Calculated properties

Task: estimate the r²SCAN+U result for Ca2YMn3O9 [Pnma].
Answer: Mn–O nearest-neighbor distance 1.91 angstrom, Y–O nearest-neighbor distance 2.27 angstrom and Ca–O nearest-neighbor distance 2.31 angstrom

Task: estimate the DFT-r2SCAN result for Li<sub>5</sub>Br<sub>4</sub>Cl [P3m1, #156].
Answer: formation energy relative to the convex hull 5 meV/atom, cohesive energy of the solid 3.25 eV per atom and ρ 2.69 g/cc

Q: What does r²SCAN+rVV10 shifted to the HSE06 gap give for GaZrBr<sub>5</sub> [C2/c, #15]?
A: The refractive index at 589 nm for light polarized almost perpendicular to the bc plane is 2.12, the 589 nm refractive index for polarization 4° off the c-axis is 2.24 and the refractive index for 589 nm light polarised parallel to the b-axis is 2.31.

Q: What does DFT-r2SCAN give for Y<sub>2</sub>O<sub>2</sub>Te [Fddd, #70]?
A: The V/N is 18.9 Å³ per atom.

Q: What does DFT-r2SCAN give for MgTi2Pd4Zn [R-3m]?
A: The plasma frequency ω<sub>p</sub> is 4.40 eV, the root mean square (RMS) electron velocity on the Fermi surface is 3.99 ×10⁵ m/s, the product of resistivity and mean free path is 10.6 ×10⁻¹⁶ Ω m², the lowest Drude plasma frequency is 4.39 eV, the largest intraband plasma frequency is 4.40 eV and the resistivity–mean free path product along the best axis is 10.5 ×10⁻¹⁶ Ω m².

Q: What does DFT-r2SCAN give for NbRuAs [P-62m]?
A: The V/N is 15.4 Å³ per atom.

Task: estimate the r²SCAN+U result for II-Ni<sub>4</sub>Nb<sub>2</sub>O<sub>9</sub>.
Answer: bulk modulus 180 GPa

Q: What does r²SCAN+rVV10 give for Tl3PaPu2S6 [C2/m]?
A: The density of states at the Fermi energy including spin-orbit interaction is 0.51 per eV per atom.

Task: estimate the DFT-r2SCAN result for Cs<sub>2</sub>KCmF<sub>6</sub> [P-1, #2].
Answer: per-atom curium 5f orbital population (occupied states) 7.1, centre of the filled Cm 5f band with respect to the valence band maximum -0.42 eV, per-atom electron population of the occupied F(2p) states 5.7 and centre of gravity of the occupied F 2p states with respect to the top of the valence band -3.27 eV

Task: estimate the DFT-r2SCAN result for Hg<sub>2</sub>ZnS<sub>3</sub> [P3m1, #156].
Answer: m*<sub>DOS</sub> (electrons) 0.067 m0, conduction band effective density of states N<sub>c</sub> at 300 K 4.3e+17 cm⁻³, energy separation to the next conduction band 1.98 eV, effective mass (holes) 0.73 m0, hole density-of-states effective mass 1.6 m0 and N<sub>v</sub> at 300 K 5.1e+19 cm⁻³

Task: estimate the r²SCAN+rVV10 result for C<sub>6</sub>H<sub>9</sub>O<sub>9</sub>P<sub>3</sub> [P-1, #2].
Answer: H–O nearest-neighbor distance 1.00 angstrom, C–H nearest-neighbor distance 1.08 angstrom, NN C–C separation 1.39 angstrom and P–O nearest-neighbor distance 1.50 angstrom

Task: estimate the DFT-r2SCAN result for Cu<sub>6</sub>ZnSi [P-6m2, #187].
Answer: average Bader volume of Cu 11.5 Å3, average Bader volume of Zn 11.4 Å3 and average Bader volume of Si 13.5 Å3

Q: What does DFT-r2SCAN give for LaPd<sub>6</sub>Al<sub>12</sub> [R-3m, #166]?
A: The 450 nm reflectance is 60 %, the 550 nm reflectance is 59 %, the 633 nm reflectance is 57 % and the 650 nm reflectance is 56 %.

Q: What does DFT-r2SCAN give for Mg<sub>2</sub>RhB<sub>6</sub> [Pbam, #55]?
A: The formation energy per atom is -0.30 eV per atom.

Task: estimate the DFT-r2SCAN result for EuSnSi<sub>3</sub>O<sub>9</sub> [P-6c2, #188].
Answer: magnetization M 0.50 μ_B/atom

Q: What does DFT-r2SCAN give for Bi<sub>2</sub>ScAlO<sub>6</sub> [P2<sub>1</sub>/c, #14]?
A: The hydrostatic pressure coefficient of the energy gap is 7.3 meV/GPa, the theoretical derivative of the band gap with respect to ln V is -1.32 eV, the theoretical logarithmic volume derivative of the minimum direct bandgap is -0.97 eV and the inverse volume compressibility is 181 GPa.